First-principles data

| crystal | space group | case | method | remark | result |
|---|---|---|---|---|---|
| trigonal ordered ZnS0.5Se0.5 | No. 156 | +2% biaxial strain parallel to (0001), zero out-of-plane strain | Stillinger-Weber (force field) | - | strain energy Es 9.371 meV/atom; average of the two in-plane principal stresses (tension taken as positive) 3.401 GPa |
| rhombohedral RbLiNb2O6 | No. 155 | - | DFT (PBEsol) | - | mh* (harmonic average over directions) 1.894 m_0 |
| Al4AsPS3 | P-6m2 | - | DFT (PBE) | - | V/N 20 A^3/atom |
| MgNi2O3 | P-3m1 | -3% biaxial strain in the (0001) plane, other dimensions held | DFT (PBEsol) | - | highest spin magnetic moment among all atomic sites 1.555 Bohr magnetons; strain energy Es 25.55 meV/atom; average of the two in-plane principal stresses (tension taken as positive) -15.64 GPa |
| rhombohedral GeSc2SeTe3 | No. 160 | - | rev-vdW-DF2 | - | heat of formation -1.0 eV atom⁻¹ |
| cubic HfWC2 | No. 227 | - | TPSS | - | DOS near EF (about ±0.4 eV) 0.331 states/eV per atom |
| Hg2SSe | R-3m | - | DFT (PBEsol) | doubtful | DOS near EF (about ±0.2 eV) 0.455 states/eV per atom |
| tetragonal Nb2S5 | No. 139 | under an applied pressure of 7.5 GPa | DFT (PBE) | - | calculated electronic band gap 0.0 eV |